Simulation summary

hexagonal Lu5Tl3 in #193 (crystal structure from r2SCAN) was studied in DFT (PBEsol), where its product ρλ of resistivity and mean free path (constant mean free path, along a) equals 28.5 ×10⁻¹⁶ Ω m², its product ρλ of resistivity and mean free path (constant mean free path, along c) equals 27.0 ×10⁻¹⁶ Ω m² and its product ρλ of resistivity and mean free path (constant mean free path, from the conductivity's mean over directions) equals 28.0 ×10⁻¹⁶ Ω m².